DFT results

HSE06 (relaxed in HSE06) run on Cl occupying the oxygen site in a-InGaZnO₄, on a host O site, original nearest neighbours Ga (1.89 Å), Ga (1.89 Å) and In (2.20 Å) (remark: a learned potential made the glass; not checked against measurements; one site in one model) finished: O vacancy filling energy relative to ½Cl₂ (q = 0 empty, q = +1 filled, EF at the CBM, negative if exothermic) = -1.53 eV, O vacancy filling energy relative to ½Cl₂ (q = +2 empty, q = +1 filled, EF at the CBM, negative if exothermic) = -0.83 eV